Simulation summary

Cs4Li2InGaCl12 (space group I4/mmm) | PET-OMat-S (machine-learned potential) (remark: doubtful: the cell and its end members may not have kept one structure) | energy of mixing from Cs2LiInCl6 and Cs2LiGaCl6 in the P4/mmm structure -1.441 meV/atom